clean Si(001)-2x1, rebonded SB-stepped, reaction SiH3CH3(g) → SiH2CH3* + H* (dissociative adsorption) at the two atoms of the upper terrace's last dimer (bare Si and bare Si), 4.73 nm² surface cell | RPBE//r2SCAN+rVV10 (remark: r2SCAN+rVV10 missed its lab check on barriers; the steps were kept buckled, though a level form with spins is lower in some methods) | energy of the transition state above the separated reactants: 0.28 eV | reverse activation energy: 1.92 eV
a-Ta$_2$O$_5$ with an OH site density of 4.7 sites/nm², reaction O-H* + Mo(NtBu)2(NMe2)2 → O-Mo(NtBu)2(NMe2)* + HNMe2 (Mo(NtBu)2(NMe2)2 = bis(tert-butylimido)bis(dimethylamido)molybdenum), in-plane cell area 1.27 nm², pressure of the gas 10 Pa | transition-state theory on HSE06-D3(BJ)//r2SCAN+rVV10 (remark: r2SCAN+rVV10 missed its lab check on sticking probabilities; a lower, reacted state exists; an upper limit; no saddle was found; one patch of a glass that a learned potential made; the slab has a lower form) | log10 of the reactive sticking coefficient at 250 °C: 0.0
a free-standing (111) film of 2 cation layers cut from polar orthorhombic (Pca21) HfO2, polar axis c, with 4 H2O taken up on each face per 45 Å² cell | PBEsol on r2SCAN+rVV10 geometries (remark: not checked against measurements) | relative energy of the parent bulk polymorph, referenced to bulk monoclinic P21/c: 60.0 meV per cation
4-layer hexagonal (4H) form of YAlO$_3$, fully relaxed | r2SCAN+rVV10 (remark: not checked against measurements; the 4H hexagonal cell's phonons weren't tested) | relative phase energy E − E(perovskite): 578.9 meV per formula unit
Ce-doped polar orthorhombic ZrO$_2$ (Pca2₁) with Ce on 9.38% of cation sites, fully relaxed Zr$_{29}$Ce$_3$O$_{64}$ supercell, one special quasi-random structure | HSE06 (remark: not checked against measurements) | a-axis lattice parameter: 5.296 Å | lattice constant b: 5.094 Å | unit-cell edge c: 5.123 Å
amorphous In-Ga-Zn-O (In:Ga:Zn = 3:1:2), O atom (bonded to 3 In and 1 Ga at 1.85 to 2.36 Å), pristine, quenched model 3 | r2SCAN with semicore states (remark: such values missed their lab check; a learned potential made the glass) | electric quadrupole coupling constant C_Q of the O-17 nucleus: -4.04 MHz
amorphous In-Ga-Zn-O (In:Ga:Zn = 1:3:2), O atom (bonded to 2 In and 1 Ga at 1.82 to 2.22 Å), pristine, quenched model 7 | r²SCAN (remark: such values missed their lab check; a learned potential made the glass) | electric quadrupole coupling constant C_Q of the O-17 nucleus: 4.83 MHz | asymmetry parameter η of the electric field gradient tensor: 0.88
clean Si(001)-(2×1) with one subsurface Sb atom just below the reaction site, reaction GeH4(g) → GeH3* + H* (dissociative adsorption) at the two atoms of one dimer (bare Si and bare Si), 2.36 nm² surface cell | transition-state theory on RPBE//r2SCAN+rVV10 (remark: r2SCAN+rVV10 missed its lab check on barriers; a barrierless path may exist) | lg(r/s⁻¹) per free surface site, gas → TS, 1 Torr, 400 °C: -0.7 | lg(r/s⁻¹) per free surface site, gas → TS, 1 Torr, 600 °C: 0.2 | lg(r/s⁻¹) per free surface site, gas → TS, 1 Torr, 800 °C: 0.7 | lg(r/s⁻¹) per free surface site, gas → TS, 1 Torr, 1000 °C: 1.2
amorphous InGaZnO4 of low density (5.24 g/cm³), Ga atom (bonded to 4 O; 3.37 Å from the defect) at an O vacancy holding one H (charge +1; as H on metal; the missing O was bonded to 2 In and 2 Zn; nearest metals In at 2.0 Å, Zn at 2.2 Å, In at 2.2 Å, Zn at 2.3 Å and Ga at 3.4 Å) | r²SCAN (remark: not checked against measurements; a learned potential made the glass; without the cell's charged background, about 0.2 eV higher per unit of positive charge; with the core hole its sign may differ) | ΔE$_B$(Ga 1s, initial state) with respect to the pristine-film Ga average: 0.40 eV | Ga 1s BE shift (initial state only, same atom, defective minus pristine): 0.23 eV
4H-carborundum [P6$_3$mc], interstitial nitrogen, total magnetic moment 1 μB for q = +2 and 0 μB for q = +1 | DD-r2SCAN | mass-weighted displacement ΔQ between charge states +2 and +1: 0.89 amu^½ Å | largest atom displacement on changing charge state, +2/+1: 0.08 Å
gas-phase ion-pair formation e⁻ + IrCp(CO)(py) → IrCp(CO)⁻ + pyridine⁺ + e⁻, py: pyridine | ωB97M-V//ωB97X-D3(BJ) (remark: not checked against measurements) | 0 K thermochemical threshold energy: 9.38 eV
a-Ga-Zn-O (cation ratio Ga:Zn = 1:2), Zn atom (bonded to 4 O at 1.90 to 2.21 Å), pristine, quenched model 2 | r²SCAN (remark: such values missed their lab check; a learned potential made the glass) | ⁶⁷Zn NMR quadrupolar coupling parameter C_Q: 26.8 MHz | asymmetry parameter η of the electric field gradient tensor: 0.76
Gd-substituted polar orthorhombic Hf$_{0.5}$Zr$_{0.5}$O$_2$ with Gd on 6.25% of cation sites and 1.56% of the O sites vacant to compensate it, (111) film, +2% biaxial strain, one Hf$_{15}$Zr$_{15}$Gd$_2$O$_{63}$ SQS | r2SCAN+rVV10 | ECN of Gd: 6.4 | mean interatomic distance from Gd to its bonded neighbors: 2.312 Å | ECN of Hf: 6.6 | mean interatomic distance from Hf to its bonded neighbors: 2.141 Å | ECN of Zr: 6.5 | mean interatomic distance from Zr to its bonded neighbors: 2.149 Å
zinc-blende gallium monoarsenide, gallium-site titanium, total magnetic moment 1 μB for q = 0 and 2 μB for q = -1 | HISS (remark: such values missed their lab check) | emission FWHM at 0 K for electron capture in charge state 0: 0.11 eV | emission FWHM at 0 K for hole capture in charge state -1: 0.12 eV
wz-AlN:Ca,Hf with 8.33% Ca and 8.33% Hf as percentages of all cation sites, σ = 0, Al$_{40}$Ca$_4$Hf$_4$N$_{48}$ SQS (one configuration), lowest path found for P reversal of 48 f.u., no constraint on the path | HSE06 on r2SCAN+rVV10 geometries | calculated electronic band gap (at the transition state): 3.9 eV
methylated amorphous SiO2 (a model of SiOCH), with 2.8 Si-CH3 and 1.4 OH per nm², reaction C3H9Si* + NH3 → C3H11NSi + H* at a full inhibitor layer of (dimethylamino)trimethylsilane (bound by SiMe3(NMe2) + H* → SiC3H9* + C2H7N; 0.7 per nm²), 1.45 nm² cell, gas at 10 Pa | transition-state theory on rev-vdW-DF2//r2SCAN+rVV10 (remark: r2SCAN+rVV10 missed its lab check on layers' densities and losses; one patch of a glass that a learned potential made; the slab may have a lower form) | Arrhenius activation energy referenced to the adsorbed state at 250 °C: 1.34 eV | common logarithm of the forward reaction rate coefficient (per second, from the adsorbed state) at 250 °C: -3.1 | log10(k_−1/s⁻¹) for the reverse step at 250 °C: 3.3 | Arrhenius desorption energy E$_{des}$ of the gaseous product, T = 250 °C: 0.73 eV | log10 of the desorption rate constant of the gaseous product in s⁻¹ at 250 °C: 10.9 | log10 of the reactive sticking coefficient at 250 °C: -14.8